DFT results

optB86b-vdW gives F2HgI2K2 (I4/mmm, No. 139) an enthalpy of formation of -1.66 eV per atom. r2SCAN+rVV10 gives Cd2ISb3 (C2/c, No. 15) an enthalpy of formation of -0.22 eV per atom. r2SCAN+rVV10 predicts that SbTe3 (R-3m, No. 166) has an enthalpy of formation of -0.06 eV per atom. r2SCAN predicts that scheelite-type NaTcO4 (I41/a) has an enthalpy of formation of -1.78 eV per atom. r2SCAN+rVV10 predicts that Na7O16P5 (P1, No. 1) has an enthalpy of formation of -2.38 eV per atom. r2SCAN gives Br2O4Sr (Fddd, No. 70) an enthalpy of formation of -0.82 eV per atom. r2SCAN+D4 gives ZrO(SO4) (C2/c) an enthalpy of formation of -2.40 eV per atom. r2SCAN+rVV10 predicts that Hf3Nb2Ge3C (P63/mcm) has an enthalpy of formation of -0.89 eV per atom. r2SCAN+rVV10 gives K2AgSbBr6 (Fm-3m) an enthalpy of formation of -1.11 eV per atom. r2SCAN gives Au2Ga2Sr (P4/nmm, No. 129) an enthalpy of formation of -0.64 eV per atom. r2SCAN+D4 gives O7SeTe2 (Pmn21, No. 31) an enthalpy of formation of -0.93 eV per atom. Experiment gives TaC (Fm-3m) a formation enthalpy of -34.6 kcal/mol (298 K). r2SCAN predicts that tantalum monocarbide (TaC) (P63/mmc, No. 194) has an enthalpy of formation of -0.57 eV per atom. r2SCAN predicts that Mo2NaS4 (Pnnm, No. 58) has an enthalpy of formation of -0.94 eV per atom. r2SCAN predicts that Sc2NiB2 (P-6m2) has an enthalpy of formation of -0.54 eV per atom. r2SCAN+rVV10 gives Ba2Bi (I4/mmm, No. 139) an enthalpy of formation of -1.01 eV per atom. r2SCAN+rVV10 predicts that AlBaGe (P63/mmc, No. 194) has an enthalpy of formation of -0.59 eV per atom.